niobium in No. 229, Cl in an interstitial position ($\mathrm{Cl_{i}}$)
functional: r2SCAN
remark: not checked against measurements
formation energy relative to the most stable Cl site: 0.00 eV

Al3Zr in I4/mmm, Cl on Al's site, the 4e Al site, D023 structure
functional: RPBE
remark: not checked against measurements
ΔE$_{f}$ relative to the most stable Cl site (Al-rich limit set by E$_{f}$ = 0 for a native defect): 2.04 eV
ΔE$_{f}$ relative to the most stable Cl site (Zr-rich limit set by E$_{f}$ = 0 for a native defect): 0.00 eV
formation energy relative to the most stable Cl site, at the midpoint of the chemical potential range: 0.41 eV

Al3Lu in Pm-3m, Cl on Al's site
functional: r2SCAN
remark: not checked against measurements
ΔE$_{f}$ relative to the most stable Cl site (Al-rich limit set by E$_{f}$ = 0 for a native defect): 0.59 eV
ΔE$_{f}$ relative to the most stable Cl site (Lu-rich limit set by E$_{f}$ = 0 for a native defect): 0.00 eV
formation energy relative to the most stable Cl site, at the midpoint of the chemical potential range: 0.00 eV

niobium disilicide in No. 180, Cl in an interstitial position ($\mathrm{Cl_{i}}$)
functional: PBEsol
remark: not checked against measurements; a host atom left its site as it relaxed
ΔE$_{f}$ relative to the most stable Cl site (Nb-rich limit set by E$_{f}$ = 0 for a native defect): 4.72 eV
ΔE$_{f}$ relative to the most stable Cl site (Si-rich limit set by E$_{f}$ = 0 for a native defect): 3.69 eV
formation energy relative to the most stable Cl site, at the midpoint of the chemical potential range: 3.63 eV